Simulation summary

compound; case; method; remark; Cl 2p3/2 core ionization energy (relative to the vacuum level of the surface with no adsorbate, calibrated using one experimental peak) [eV]
fluorinated (-111) face of monoclinic-phase HfO2 carrying 18.3 fluorine atoms per square nanometer; Cl atom (bonded to Ta, and to Hf of the surface) of intact adsorbed TaCl5, θ = 0.76 nm⁻²; HSE06 ΔSCF on r²SCAN+rVV10 geometries; "its lab check passed, but had no case like this; the surface is metastable, as it has a lower form; partly dissociated, with a bond stretched by over 18%; a bond of the surface opens"; 206.26